1. NbO₅Se in P1, Bi_Nb defect (6-fold site), 1 in every 4 substituted: PET-OMAD-S (machine-learned potential) energy of substitution 6.83 eV